compound; symmetry; case; theory; result
WTiO4; No. 109; -; r2SCAN+U fit to orders, mean field; mean-field Curie temperature from energy mapping 228 K
PbY; No. 141; -; r2SCAN; "theoretical density 8.69 g/cm³; energy above the convex hull of competing phases 25 meV/atom; cohesive energy 4.14 eV/atom; D(EF) 0.34 per eV per atom"
Hf2TeBr6; No. 2; no spin; r2SCAN+rVV10; calculated bandgap 2.0 eV
molybdenum tribromide; No. 59; -; r2SCAN+rVV10; "maximum atomic magnetic moment μ_max 1.87 μB; saturation magnetization 0.00 T; energy of the lowest non-ferromagnetic order relative to the ferromagnetic state -524.1 meV per magnetic atom"
Cu2CaTeBr2; No. 164; -; HSEsol; mean atomic volume 27 Å³/atom
CrTaN2; P63/mmc; -; r2SCAN; mean atomic volume 10 Å³/atom
Pb7TlCl15; No. 160; -; r2SCAN+rVV10; heat of formation -1.4 eV/atom
GdNdO3; No. 36; -; r2SCAN; heat of formation -3.6 eV/atom
La3GdO6; P-3m1; -; r2SCAN; heat of formation -3.7 eV/atom
Sr5TeS4; I4/mmm; -; r2SCAN; "theoretical density 3.87 g/cm³; cohesive energy 4.63 eV/atom"
FeCr3B2; No. 43; -; PBE; magnetization M 0.0 Bohr magnetons per atom
magnesium tetrachloroaluminate; No. 15; -; r2SCAN+rVV10; mean atomic volume 25 Å³/atom